{"formula": "intermediate of HCl-mediated Sn-N bond scission in SnF3-NHSn(OH)3 (cluster model of the surface oxide on Sn nitride) in water", "case": "3 further explicit waters, etchant at 1 mol/L, its parts already together, a path on which the metal first binds the new group; at this point: with the bond whole and a new group other than water on the metal", "xc": "ωB97M-V/SMD//B3LYP-D4", "Sn-N Wiberg bond order (bond to the leaving group)": 0.50, "IAO atomic charge at the Sn centre [e]": 1.92, "partial charge on the leaving nitrogen from intrinsic atomic orbital analysis [e]": -0.95}